DFT results

compound; system; functional; remark; ¹⁷O C_Q [MHz]
a-InGaZnO₄ at a low density of 5.24 g/cm³; "O atom (bonded to 2 In and 2 Zn; to 2 In and 1 Zn without the defect; 3.57 Å from the defect) at an O vacancy (charge +2; the missing O was bonded to 1 In, 1 Ga and 1 Zn; nearest metals Ga at 2.1 Å, In at 2.4 Å, Zn at 2.4 Å, Zn at 2.8 Å and In at 3.2 Å)"; LAK on r2SCAN geometries; "such values missed their lab check; a learned potential made the glass"; 3.04